We ran rev-vdW-DF2 on Mo(NH)I₂* → Mo(NH)I* + I* on the Mo/N-terminated β-Mo₂N(001) surface (remark: this method puts whole depositions too far uphill; the program warned about an electronic state) and found that its ΔrE for separately adsorbed species is -0.58 eV.

We ran r2SCAN+rVV10 on the reaction SiH4(g) → SiH3* + H* (dissociative adsorption; SiH3 goes to the Ga adatom and H to the Ga rest atom) at an adatom and the nearest rest atom (bare Ga and bare Ga) on clean GaN(0001)-2×2 with Ga adatoms (1.05 nm² cell) (remark: not checked against measurements; other bonds change too; the product isn't quite the equation's) and found that its reaction energy relative to the separated reactants is -1.38 eV.

We ran RPBE//rev-vdW-DF2 on the elementary step CpH* → (Cp)* + H* over Ir(211) (remark: not checked against measurements) and found that its ΔrE for separately adsorbed species is -0.13 eV.

When HCl* → Cl* + H* on Al-terminated γ-TiAl(110) is calculated with optB88-vdW//rev-vdW-DF2 (remark: not checked against measurements), the ΔrE for separately adsorbed species is -1.68 eV.

When the bond scission of adsorbed MoCl₅ that gives MoCl₄* and Cl* on molybdenum (321) is calculated with RPBE//rev-vdW-DF2 (remark: this method puts whole depositions too far uphill), the ΔrE for separately adsorbed species is -1.30 eV.

When SiH₃CH₃* → SiH₂CH₃* + H* on Si-terminated TiSi(210) (b < c < a) is calculated with rev-vdW-DF2 (remark: not checked against measurements), the ΔrE for separately adsorbed species is -0.16 eV.

When the adsorbed-state conversion of Ti(NH)Br into Ti(HBr)N on (100)-oriented TiN with nitrogen/titanium surface termination is calculated with optB88-vdW//rev-vdW-DF2 (remark: this method puts whole depositions too far uphill), the ΔrE for separately adsorbed species is 3.04 eV.

We ran HSE06-D3(BJ)//r2SCAN+rVV10 on the reaction Ru(C5H5)* + H2 → RuH(C5H5)* + H* (with that H on an atom that held the fragment) on hydroxylated monoclinic ZrO2(-111), with 4.5 bridging OH per nm², carrying the product of O-H* + RuCp2 → O-Ru(C5H5)* + CpH (1.33 nm² supercell) (remark: not checked against measurements; the precursor's own reaction is doubtful) and found that its reaction energy from the separated reactants to the adsorbed products is -0.73 eV.